compound  space group  system  method  result
BiAsSe2Te  -  atomically thin sheet, 180°-twisted bilayer, Te-on-Bi stacking  HSEsol  computed energy band gap 0.68 eV
PbSnF2I2  P4mm  -  rev-vdW-DF2  volume per atom 26.1 Å^3/atom
ZrWSn2Se4S4  C2/m  1/1 superlattice  LDA  volume per atom 23.4 Å^3/atom
NaLiClI  R3m  -  PBE+D3  volume per atom 24.9 Å^3/atom